First-principles data

Calculations on the reaction O-H* + MoCl5 → O-MoCl4* + HCl at a full inhibitor layer of butyltrihydroxysilane (bound by Si(nBu)(OH)3 + H* → SiC4H11O2* + H2O; 2.8 per nm²), less one molecule per cell, on amorphous SiO$_{2}$ surface with an OH density of 4.1 nm⁻² (surface cell area 1.45 nm²) with r²SCAN+rVV10 (remark: not checked against measurements; one patch of a glass that a learned potential made; the slab has a lower form) yield a TS energy relative to separated reactants of -0.16 eV, an activation energy from the adsorbed state of 1.24 eV, a shift of the transition-state energy by the inhibitor, inhibited less uninhibited surface, each at its best site of 0.25 eV, a ΔE$_{rxn}$ (separated reactants → adsorbed products) of -0.39 eV and a net reaction energy with reactants and products at infinite separation of 0.10 eV. With optB88-vdW//r²SCAN+rVV10, we obtain for the reaction Hf(OtBu)4 → C16H35HfO4* + H* (by C-H scission; Hf(OtBu)4 = tetrakis(tert-butoxo)hafnium) at a full inhibitor layer of butylphosphonic acid (bound by BuPO3H2 → PC4H10O3* + ½ H2; 5.4 per nm²), less one molecule per cell, on bare W(110) (1.48 nm² cell) (remark: not checked against measurements; from a constrained structure, not a true saddle; the reference layer relaxed to a lower form) a TS energy relative to separated reactants of 3.80 eV, an activation energy from the adsorbed state of 4.94 eV and a shift of the transition-state energy by the inhibitor, inhibited less uninhibited surface, each at its best site of 6.15 eV. With r²SCAN+rVV10, we obtain for the reaction Ru(tmm)(CO)3 → Ru(tmm)(CO)2* + CO (Ru(tmm)(CO)3 = tricarbonyl(trimethylenemethane)ruthenium) at a full inhibitor layer of acetic acid (bound by AcOH + OH* → C2H3O2* + H2O; 6.7 per nm²) on amorphous HfO$_{2}$ surface with an OH density of 6.7 nm⁻² (surface cell area 1.19 nm²) (remark: not checked against measurements; a structure isn't fully relaxed; a surface atom is drawn up, over an unknown barrier; from a constrained structure, not a true saddle; one patch of a glass that a learned potential made; other bonds change too) a TS energy relative to separated reactants of 3.99 eV, an activation energy from the adsorbed state of 4.63 eV and a shift of the transition-state energy by the inhibitor, inhibited less uninhibited surface, each at its best site of 3.28 eV. Calculations on the reaction Ru(chd)(CO)3 → RuC9H8O3(NH2)* (in which the surface's Si-N bond parts, with what it took from the surface in brackets; Ru(chd)(CO)3 = tricarbonyl(1,3-cyclohexadiene)ruthenium) at a full inhibitor layer of acetylacetone (enol) (bound by Hacac + NH2* → C5H7O2* + NH3; 3.4 per nm²), less one molecule per cell, on a-Si$_{3}$N$_{4}$ surface bearing 4.3 NH$_{2}$ groups and 4.3 NH groups per nm² (surface cell area 1.16 nm²) with optB88-vdW//r²SCAN+rVV10 (remark: not checked against measurements; a lower path may exist; its edge-sharing tetrahedra may be unusually reactive; one patch of a glass that a learned potential made; the slab has a lower form) yield a TS energy relative to separated reactants of 0.79 eV, an activation energy from the adsorbed state of 1.77 eV and a shift of the transition-state energy by the inhibitor, inhibited less uninhibited surface, each at its best site of 0.00 eV. Calculations on the reaction O-H* + Ta(NMe2)5 → O-Ta(NMe2)4* + HNMe2 (Ta(NMe2)5 = pentakis(dimethylamido)tantalum) on amorphous Al$_{2}$O$_{3}$ surface with an OH density of 7.2 nm⁻² (surface cell area 1.11 nm²) with r²SCAN+rVV10 (remark: this method missed its lab check on barriers; one patch of a glass that a learned potential made; other bonds change too; the slab has a lower form) yield a TS energy relative to separated reactants of -1.25 eV. Calculations on the reaction Ru(tmm)(CO)3 → C7H5O3Ru* + H* (by C-H scission; Ru(tmm)(CO)3 = tricarbonyl(trimethylenemethane)ruthenium) at a full inhibitor layer of butanethiol (bound by BuSH → C4H9S* + ½ H2; 5.7 per nm²), less one molecule per cell, on bare Ru(0001) (1.57 nm² cell) with r²SCAN+rVV10 (remark: not checked against measurements; an unconfirmed saddle) yield a TS energy relative to separated reactants of 0.56 eV, an activation energy from the adsorbed state of 1.08 eV and a shift of the transition-state energy by the inhibitor, inhibited less uninhibited surface, each at its best site of 4.19 eV.